First-principles data

Q: What does MS2 give for the point defect Au_Cu in Cu2Al3 in P-3m1 (1/12 substitution)?
A: The average DOS within approximately ±0.4 eV of the Fermi level is 0.265 states/eV per atom.

Task: estimate the SCAN result for the point defect C_Si (next to 2 Ni, 4 Pd and 4 Si) in PdNiSi2 in Pmm2 (12.5% C doping).
Answer: average DOS within approximately ±0.4 eV of the Fermi level 0.299 states/eV per atom

Task: estimate the r2SCAN result for the neutral point defect N_i in ThCr2Si2-type BaRh2As2 (supercell of 25 atoms).
Answer: average DOS within approximately ±0.4 eV of the Fermi level 0.488 states/eV per atom

Task: estimate the r2SCAN result for Mg substituting for Ag in AgAl6 in R-3 (1 in 4).
Answer: average DOS within approximately ±0.4 eV of the Fermi level 0.355 states/eV per atom

Q: What does PBEsol give for Nb5Te4 in I4/m?
A: The average DOS within approximately ±0.4 eV of the Fermi level is 0.606 states/eV per atom.

Task: estimate the LDA result for the neutral point defect Vac_Hf in TiHf2NbO8 in C2/m (supercell of 36 atoms).
Answer: average DOS within approximately ±0.4 eV of the Fermi level 0.160 states/eV per atom

Q: What does PBEsol give for Si5C7 in Cm?
A: The average DOS within approximately ±0.4 eV of the Fermi level is 0.096 states/eV per atom.

Task: estimate the PBE result for PdNi in C2/m.
Answer: average DOS within approximately ±0.4 eV of the Fermi level 1.418 states/eV per atom, spin polarization around the Fermi energy -64.04 % and largest local spin magnetic moment μ_spin 0.804 μB

Task: estimate the PBE+D3(BJ) result for Fe substituting for W in TaWS4 in P-6m2 (1 in 4).
Answer: average DOS within approximately ±0.4 eV of the Fermi level 0.472 states/eV per atom, spin polarization around the Fermi energy 17.85 %, total magnetic moment per cell 1.615 μB and largest local spin magnetic moment μ_spin 1.412 μB

Q: What does r2SCAN+rVV10 give for PdNiSi in P-62m?
A: The average DOS within approximately ±0.4 eV of the Fermi level is 0.263 states/eV per atom.

Task: estimate the LDA result for Ga substituting for Ge (site 2 of 4) in Ge3C in P-4m2 (16.7% Ga).
Answer: average DOS within approximately ±0.4 eV of the Fermi level 0.144 states/eV per atom

Q: What does PBE give for the neutral point defect Vac_In in rocksalt InN (supercell of 32 atoms) (remark: doubtful)?
A: The average DOS within approximately ±0.4 eV of the Fermi level is 0.377 states/eV per atom.